{"compound": "LuNaSSe", "space_group": "I41md", "system": "(100) surface, 11.2 Å film", "method": "PBE", "surface energy [J/m^2]": 0.31}
{"compound": "Ag5In3", "space_group": "P-3m1", "method": "PET-OMat-S (machine-learned potential)", "cell volume per atom [Å³/atom]": 21.2}
{"compound": "cobalt nickel germanide (CoNiGe2)", "space_group": "No. 26", "system": "(010) surface plane, 17.8 Å film", "method": "PBE", "work function Φ [eV]": 4.41}
{"compound": "MgCdZn2Te4", "space_group": "Cm", "system": "(010) surface, 11.2 Å film", "method": "PBE", "E_vac − E_VBM [eV]": 5.35}
{"compound": "In2SeS", "space_group": "No. 31", "system": "(100) surface plane, 4.1 Å film", "method": "PBE", "surface energy [J/m^2]": 0.18}
{"compound": "Ni4TiSiO8", "space_group": "No. 216", "system": "antimony-for-nickel substitution, 1 in 8", "method": "r²SCAN", "net spin magnetic moment per cell [Bohr magnetons]": 13, "largest local magnetic moment (spin contribution) [Bohr magnetons]": 1.626}
{"compound": "TaSiC2", "space_group": "No. 186", "system": "nitrogen-for-carbon substitution (next to 3 Si and 1 Ta), 25% N", "method": "r²SCAN", "DOS near E_F (about ±0.4 eV) [states/eV per atom]": 0.478}
{"compound": "intermetallic TaMo", "space_group": "No. 221", "method": "optB86b-vdW", "cell volume per atom [Å³/atom]": 16.6}
{"compound": "ZrC", "space_group": "I4/mmm", "method": "r²SCAN", "DOS near E_F (about ±0.4 eV) [states/eV per atom]": 0.140}
{"compound": "intermetallic PdNi5", "space_group": "No. 12", "system": "silver-for-nickel substitution (next to 9 Ni and 3 Pd), 1 in 30", "method": "PET-OMat-S (machine-learned potential)", "energy of substitution [eV]": 0.71}
{"compound": "PdSeS", "space_group": "No. 29", "system": "(010) surface plane, 5.7 Å film", "method": "PET-MAD-S 1.6 (machine-learned potential)", "surface energy [J/m^2]": 0.46}
{"compound": "cadmium metavanadate", "space_group": "No. 12", "system": "(010) surface plane, 5.4 Å film", "method": "PBE+D2", "E_vac − E_VBM [eV]": 7.51}